- Y$_2$(CN$_2$)$_3$ [No. 12]: the study of doping limits (r2SCAN, against HSE06's band edges) n-type doping limit below the conduction-band bottom -0.23 eV, p-type doping limit above the valence-band top 1.18 eV, higher doping limit 1.18 eV
- LiAlTe2 [I-42d]: the study of doping limits (r2SCAN, against HSE06's band edges) n-type doping limit below the conduction-band bottom 0.87 eV, p-type doping limit above the valence-band top 0.29 eV, higher doping limit 0.87 eV